Computed values

N [P63/mmc], at 1 GPa by HSE06+D3 -> lowest zone-centre optic mode frequency (negative when imaginary) -53.48 cm^-1
orthorhombic Hg3SSe2 [Cmc21, no. 36] by GGA-PBEsol -> G_Hill 14.35 GPa, aggregate Young's modulus Y (VRH) 39.54 GPa, Voigt-Reuss-Hill Poisson ratio ν_VRH 0.378, longitudinal sound velocity vl (polycrystalline) 3.033 km s⁻¹, transverse sound velocity vt of the polycrystalline aggregate 1.345 km s⁻¹, elastic Debye temperature θD 149.5 K
rhombohedral ZnAl4Sb4S [R3m, no. 160], applied [0001]–[1-100] shear of +2.25% by GGA-PBEsol (remark: without LO-TO splitting) -> highest optical phonon frequency at Γ 429 cm^-1
cubic WTi [Fd-3m, no. 227] by GGA-PBEsol -> density of states within about 0.2 eV of the Fermi energy 1.516 states/eV per atom, unscreened plasma energy averaged over polarisation directions 7.208 eV, bulk resistivity × MFP, directional mean 4.464 10⁻¹⁶ Ω m²